DFT results

crystal & space group & system & theory & remark & result \\
\hline
Zn$_{6}$As$_{3}$P & R$\bar{3}$m, no. 166 & - & PET-MAD-S 1.6 (machine-learned potential) & - & frequency of the lowest Γ-point optical mode (negative values denote imaginary frequencies) -47.43 cm^-1 \\
V$_{2}$W$_{2}$CN$_{3}$ & Pmm2, no. 25 & - & PW91 & - & volume per atom 10 Å³/atom \\
HfZnO$_{3}$ & R32, no. 155 & uniaxially strained by +0.75% along [0001] & PBEsol & - & volume per atom 12 Å³/atom \\
Al$_{5}$P$_{3}$As$_{2}$ & R3m, no. 160 & - & PBE & without LO-TO splitting & maximum zone-center phonon frequency (no LO-TO splitting) 452 cm^-1 \\
hcp Y & - & uniaxially strained by +0.75% along [11$\bar{2}$0] & LDA & - & density of states N(E) averaged over approximately E$_{F}$ ± 0.2 eV 1.894 states/eV per atom; avg. Fermi velocity v$_{F}$ 2.631 10⁵ m/s; total energy per atom referenced to zero strain 0.340 meV per atom; uniaxial stress (tension positive) 0.484 GPa \\
HfMoSi & F$\bar{4}$3m, no. 216 & - & r²SCAN+rVV10 & doubtful: it includes the strain energy of another functional's geometry & formation energy per atom 0.4 eV atom⁻¹ \\
InNbS4 & P-6m2 & +0.8% biaxial strain in the (0001) plane & PBE+D3(BJ) & - & unit-cell edge length a 3.428 Å; length of lattice vector c 11.94 Å; mass density 4.594 g/cm^3; mean nearest-neighbor separation 2.550 Å; smallest first-neighbour distance of niobium 2.496 Å; longest Nb bond length in the first coordination shell 2.496 Å \\
W$_{2}$MoReS$_{8}$ & Pmm2, no. 25 & uniaxially strained by +1.5% along [100] & optB86b-vdW & - & density of states N(E) averaged over approximately E$_{F}$ ± 0.4 eV 0.243 states/eV per atom \\
LaYH$_{6}$O$_{6}$ & P$\bar{6}$, no. 174 & biaxially strained by -2.4% in the (0001) plane & MS2 & - & harmonic mean of the directional hole effective masses 1.034 m0; total energy per atom referenced to zero strain 4.548 meV per atom; half-trace of the in-plane stress tensor (compression negative) -2.827 GPa \\
GeSb$_{2}$S$_{2}$Te$_{2}$ & R3m, no. 160 & - & LDA & - & theoretical bandgap energy 0.0 eV \\
SnSiO$_{4}$ & Ima2, no. 46 & - & r²SCAN & - & conduction-band effective mass 0.75 m0 \\
fcc Au & - & - & r²SCAN & - & density of states N(E) averaged over approximately E$_{F}$ ± 0.2 eV 0.272 states/eV per atom; avg. Fermi velocity v$_{F}$ 14.20 10⁵ m/s \\
ScNbSn$_{2}$ & Pmn2$_{1}$, no. 31 & - & PBE & - & volume per atom 22 Å³/atom \\
TiNb2N3 & P-3m1 & - & MS2 & - & density of states N(E) averaged over approximately E$_{F}$ ± 0.2 eV 0.433 states/eV per atom \\
CaHgSn$_{2}$ & P4/mmm, no. 123 & - & PBEsol+D3(BJ) & - & density of states N(E) averaged over approximately E$_{F}$ ± 0.2 eV 0.516 states/eV per atom \\
BeZn$_{2}$ & Amm2, no. 38 & biaxially strained by -0.5% in the (100) plane & MACE-MPA-0 (machine-learned potential) & - & volume per atom 12 Å³/atom \\